DFT results

According to PBEsol on HSE06 geometries, a missing Hf atom (v$_{Hf}$) in ferroelectric orthorhombic hafnium oxide (charge -1, spin 1/2, about C1 symmetry, nucleus: Hf with 7 O at 1.98 to 2.27 Å, 4.59 Å from the atom with the most spin) (remark: the state is in doubt; the electron may be partly the host's own; the isotropic part lacks core polarization) has a Hf-177 isotropic HFCC of -1.05 MHz and a ¹⁷⁷Hf dipolar HFC A$_{dip}$ (A∥ = A$_{iso}$ + 2A_dip) of 1.25 MHz.